First-principles data

Crystal & Space group & System & Theory & Density of states within about 0.4 eV of the Fermi level [states/eV per atom] \\
\hline
Y6Mg2AlIn3 & I4mm & on the lattice of Y6Zn2AlIn3 & LDA & 0.675 \\
Nb3WAl2 & No. 123 & - & r²SCAN-L & 0.739 \\